Task: estimate the r2SCAN+rVV10 result for KMo3Te3 (space group P63/m).
Answer: unscreened Drude plasma energy 1.57 eV, smallest principal Drude plasma energy ħω_p 0.14 eV, lowest bulk plasmon energy 0.66 eV, interband threshold energy E_ib 1.37 eV, above-plasmon transparency window width 0.70 eV and solar absorptivity of the opaque material 61 %

Task: estimate the r2SCAN result for Cu3FeS4 (space group P-43m).
Answer: unscreened Drude plasma energy 1.57 eV, lowest bulk plasmon energy 19.28 eV, solar absorptivity of the opaque material 68 %, luminous transmittance T_lum for a 10 nm thin film 57 % and absorptive part ε_2 of the interband dielectric function averaged from 800 to 2500 nm 7.0

Task: estimate the r2SCAN+rVV10 result for Y4SnTe2S (space group Imma).
Answer: unscreened Drude plasma energy 3.23 eV, smallest principal Drude plasma energy ħω_p 2.93 eV, lowest bulk plasmon energy 15.73 eV, solar absorptivity of the opaque material 59 %, luminous transmittance T_lum for a 10 nm thin film 46 % and spectral extent of optical hyperbolicity 0.00 eV

Task: estimate the r2SCAN result for MgRhTe (space group F-43m).
Answer: unscreened Drude plasma energy 5.11 eV, lowest bulk plasmon energy 17.42 eV, solar absorptivity of the opaque material 51 %, luminous transmittance T_lum for a 10 nm thin film 59 % and absorptive part ε_2 of the interband dielectric function averaged from 800 to 2500 nm 5.8

Q: What does r2SCAN give for Sr2NiPt3Sn4 (space group P-4m2)?
A: The unscreened Drude plasma energy is 4.51 eV, the smallest principal Drude plasma energy ħω_p is 3.00 eV, the lowest bulk plasmon energy is 12.35 eV, the LSPR quality factor −ε′/ε″ (λ = 633 nm) is 0.60, the solar absorptivity of the opaque material is 37 % and the luminous transmittance T_lum for a 10 nm thin film is 35 %.

Q: What does r2SCAN give for ZrCoZnAl (space group F-43m)?
A: The unscreened Drude plasma energy is 1.77 eV, the lowest bulk plasmon energy is 16.24 eV, the solar absorptivity of the opaque material is 46 %, the luminous transmittance T_lum for a 10 nm thin film is 21 % and the absorptive part ε_2 of the interband dielectric function averaged from 800 to 2500 nm is 32.

Task: estimate the r2SCAN+rVV10 result for Ni3Bi2 (space group P-3m1).
Answer: unscreened Drude plasma energy 4.51 eV, smallest principal Drude plasma energy ħω_p 3.62 eV, lowest bulk plasmon energy 15.21 eV, LSPR quality factor −ε′/ε″ (λ = 633 nm) 0.24, solar absorptivity of the opaque material 39 % and luminous transmittance T_lum for a 10 nm thin film 30 %

Q: What does r2SCAN give for FeRuRhGa (space group F-43m)?
A: The unscreened Drude plasma energy is 4.65 eV, the lowest bulk plasmon energy is 19.49 eV, the solar absorptivity of the opaque material is 44 %, the luminous transmittance T_lum for a 10 nm thin film is 14 % and the absorptive part ε_2 of the interband dielectric function averaged from 800 to 2500 nm is 17.

Task: estimate the r2SCAN result for SrAu5Si2 (space group Immm).
Answer: unscreened Drude plasma energy 4.94 eV, smallest principal Drude plasma energy ħω_p 4.78 eV, lowest bulk plasmon energy 11.94 eV, LSPR quality factor −ε′/ε″ (λ = 633 nm) 0.32, solar absorptivity of the opaque material 39 % and luminous transmittance T_lum for a 10 nm thin film 31 %

Task: estimate the r2SCAN result for Pt2Ag6Au (space group C2/m).
Answer: unscreened Drude plasma energy 6.20 eV, smallest principal Drude plasma energy ħω_p 5.99 eV, LSPR quality factor −ε′/ε″ (λ = 633 nm) 0.70, solar absorptivity of the opaque material 30 %, luminous transmittance T_lum for a 10 nm thin film 34 % and spectral extent of optical hyperbolicity 0.00 eV

Task: estimate the r2SCAN+rVV10 result for GaZr4S8 (space group R-3m).
Answer: unscreened Drude plasma energy 2.11 eV, smallest principal Drude plasma energy ħω_p 1.00 eV, lowest bulk plasmon energy 19.02 eV, solar absorptivity of the opaque material 70 %, luminous transmittance T_lum for a 10 nm thin film 54 % and spectral extent of optical hyperbolicity 0.13 eV

Q: What does r2SCAN give for NbV4Mo3 (space group Pmmm)?
A: The unscreened Drude plasma energy is 6.68 eV, the smallest principal Drude plasma energy ħω_p is 6.01 eV, the lowest bulk plasmon energy is 11.16 eV, the LSPR quality factor −ε′/ε″ (λ = 633 nm) is 0.02, the solar absorptivity of the opaque material is 33 % and the luminous transmittance T_lum for a 10 nm thin film is 15 %.

Q: What does r2SCAN give for Sr3Nb2O7 (space group I4/mmm)?
A: The unscreened Drude plasma energy is 3.49 eV, the smallest principal Drude plasma energy ħω_p is 0.75 eV, the lowest bulk plasmon energy is 1.94 eV, the above-plasmon transparency window width is 2.46 eV, the LSPR quality factor −ε′/ε″ (λ = 633 nm) is 0.22 and the solar absorptivity of the opaque material is 47 %.

Q: What does r2SCAN give for Y3Pd2Au (space group Cmmm)?
A: The unscreened Drude plasma energy is 5.78 eV, the smallest principal Drude plasma energy ħω_p is 5.62 eV, the lowest bulk plasmon energy is 11.04 eV, the LSPR quality factor −ε′/ε″ (λ = 633 nm) is 0.57, the solar absorptivity of the opaque material is 38 % and the luminous transmittance T_lum for a 10 nm thin film is 52 %.

Q: What does r2SCAN give for CaCu4Zn8 (space group I4/mmm)?
A: The unscreened Drude plasma energy is 5.54 eV, the lowest bulk plasmon energy is 12.49 eV, the LSPR quality factor −ε′/ε″ (λ = 633 nm) is 1.3, the solar absorptivity of the opaque material is 22 %, the luminous transmittance T_lum for a 10 nm thin film is 27 % and the spectral extent of optical hyperbolicity is 0.00 eV.

Q: What does r2SCAN give for NbRh (space group P2/m)?
A: The unscreened Drude plasma energy is 5.48 eV, the smallest principal Drude plasma energy ħω_p is 4.26 eV, the lowest bulk plasmon energy is 10.05 eV, the LSPR quality factor −ε′/ε″ (λ = 633 nm) is 0.22, the solar absorptivity of the opaque material is 34 % and the luminous transmittance T_lum for a 10 nm thin film is 17 %.

Q: What does r2SCAN give for Ca2Pt3Ga4Sn (space group P-4m2)?
A: The unscreened Drude plasma energy is 5.21 eV, the smallest principal Drude plasma energy ħω_p is 3.25 eV, the lowest bulk plasmon energy is 14.04 eV, the LSPR quality factor −ε′/ε″ (λ = 633 nm) is 0.42, the solar absorptivity of the opaque material is 35 % and the luminous transmittance T_lum for a 10 nm thin film is 30 %.

Task: estimate the r2SCAN result for ZnGa2AlAs4 (space group I-42m).
Answer: unscreened Drude plasma energy 3.58 eV, lowest bulk plasmon energy 15.93 eV, solar absorptivity of the opaque material 66 %, luminous transmittance T_lum for a 10 nm thin film 78 %, spectral extent of optical hyperbolicity 0.00 eV and absorptive part ε_2 of the interband dielectric function averaged from 800 to 2500 nm 6.0

Q: What does r2SCAN give for TiNbNi2Si4 (space group P4mm)?
A: The unscreened Drude plasma energy is 2.90 eV, the smallest principal Drude plasma energy ħω_p is 2.41 eV, the lowest bulk plasmon energy is 19.39 eV, the solar absorptivity of the opaque material is 47 %, the luminous transmittance T_lum for a 10 nm thin film is 20 % and the spectral extent of optical hyperbolicity is 0.00 eV.

Task: estimate the r2SCAN result for Hf6ZnBi2 (space group P-62m).
Answer: unscreened Drude plasma energy 2.71 eV, smallest principal Drude plasma energy ħω_p 1.74 eV, lowest bulk plasmon energy 17.45 eV, solar absorptivity of the opaque material 48 %, luminous transmittance T_lum for a 10 nm thin film 22 % and spectral extent of optical hyperbolicity 0.00 eV

Q: What does r2SCAN give for Cs2Na(CO3)2 (space group R-3m)?
A: The unscreened Drude plasma energy is 0.49 eV, the smallest principal Drude plasma energy ħω_p is 0.18 eV, the lowest bulk plasmon energy is 0.37 eV, the interband threshold energy E_ib is 1.29 eV, the above-plasmon transparency window width is 0.92 eV and the solar absorptivity of the opaque material is 92 %.

Task: estimate the r2SCAN+U result for Sr2FeAlO6 (space group P4/mmm).
Answer: unscreened Drude plasma energy 2.93 eV, smallest principal Drude plasma energy ħω_p 1.82 eV, lowest bulk plasmon energy 3.90 eV, above-plasmon transparency window width 0.00 eV, solar absorptivity of the opaque material 67 % and luminous transmittance T_lum for a 10 nm thin film 64 %

Task: estimate the r2SCAN+rVV10 result for LaMg8Sb6 (space group R-3).
Answer: unscreened Drude plasma energy 2.40 eV, smallest principal Drude plasma energy ħω_p 0.69 eV, lowest bulk plasmon energy 13.36 eV, solar absorptivity of the opaque material 64 %, luminous transmittance T_lum for a 10 nm thin film 40 % and spectral extent of optical hyperbolicity 0.38 eV

Task: estimate the r2SCAN+rVV10 result for La3YBi5 (space group P63/mcm).
Answer: unscreened Drude plasma energy 3.42 eV, smallest principal Drude plasma energy ħω_p 2.19 eV, lowest bulk plasmon energy 13.15 eV, solar absorptivity of the opaque material 50 %, luminous transmittance T_lum for a 10 nm thin film 22 % and spectral extent of optical hyperbolicity 0.00 eV